When La3O11Re3 (space group Pn-3) is calculated with DFT-r2SCAN, the maximum local magnetic moment is 0.60 μ_B, the magnetization is 0.00 T, the spin polarization ratio at the Fermi energy (absolute value) is 0.00 % and the energy advantage of parallel spin alignment over the best alternative arrangement is -26 meV per magnetic atom.
We ran DFT-HSE06 on CoFe7KMg2O16Sr (space group P1) and found that its maximum local magnetic moment is 3.68 μ_B, its magnetization is 0.00 T and its energy advantage of parallel spin alignment over the best alternative arrangement is -369 meV per magnetic atom.
We ran r2SCAN+rVV10 on I2OW (space group C2/m) (remark: the magnetic order is undecided) and found that its maximum local magnetic moment is 0.25 μ_B, its magnetization is 0.00 T, its spin polarization ratio at the Fermi energy (absolute value) is 0.00 % and its energy advantage of parallel spin alignment over the best alternative arrangement is -2 meV per magnetic atom.
When Cr2O10P2Zn (space group P21/c) is calculated with r2SCAN+U, the maximum local magnetic moment is 1.79 μ_B, the magnetization is 0.29 T and the energy advantage of parallel spin alignment over the best alternative arrangement is 1 meV per magnetic atom.
When AuO6V3 (space group Cmc21) is calculated with r2SCAN+U (remark: the magnetic order is undecided), the maximum local magnetic moment is 1.05 μ_B, the magnetization is 0.33 T, the spin polarization ratio at the Fermi energy (absolute value) is 67 % and the energy advantage of parallel spin alignment over the best alternative arrangement is 0.0 meV per magnetic atom.
When BeMnO2 (space group I-42d) is calculated with r2SCAN+U, the maximum local magnetic moment is 3.98 μ_B, the magnetization is 0.00 T and the energy advantage of parallel spin alignment over the best alternative arrangement is -203 meV per magnetic atom.
When Fe6Zn (space group R-3m) is calculated with DFT-r2SCAN, the maximum local magnetic moment is 2.83 μ_B, the magnetization is 2.21 T, the spin polarization ratio at the Fermi energy (absolute value) is 55 % and the energy advantage of parallel spin alignment over the best alternative arrangement is 52 meV per magnetic atom.
When YCoTiI7 (space group P-1) is calculated with r2SCAN+U+rVV10 (remark: the magnetic order is undecided), the maximum local magnetic moment is 2.61 μ_B, the magnetization is 0.00 T and the energy advantage of parallel spin alignment over the best alternative arrangement is -18.3 meV per magnetic atom.
We ran DFT-r2SCAN on CrTiN2 (space group R-3m) and found that its maximum local magnetic moment is 2.23 μ_B, its magnetization is 0.65 T, its spin polarization ratio at the Fermi energy (absolute value) is 81 % and its energy advantage of parallel spin alignment over the best alternative arrangement is 132 meV per magnetic atom.
We ran r2SCAN+rVV10 on CrFe3As3 (space group C2/m) and found that its maximum local magnetic moment is 3.01 μ_B, its magnetization is 1.23 T, its spin polarization ratio at the Fermi energy (absolute value) is 1 % and its energy advantage of parallel spin alignment over the best alternative arrangement is 16 meV per magnetic atom.
When BiCd2InMn2Te4 (space group Imm2) is calculated with r2SCAN+rVV10, the maximum local magnetic moment is 4.36 μ_B, the magnetization is 0.00 T and the energy advantage of parallel spin alignment over the best alternative arrangement is -55 meV per magnetic atom.
When CoMoNiS4 (space group P-4m2) is calculated with r2SCAN+rVV10, the maximum local magnetic moment is 0.86 μ_B, the magnetization is 0.00 T and the spin polarization ratio at the Fermi energy (absolute value) is 18 %.